Calculated properties

Si_i in zirconium(IV) carbide (#225) was studied in DFT (r2SCAN) (remark: not checked against measurements), where its dissolution energy of Si, referenced to bulk Si equals 4.82 eV.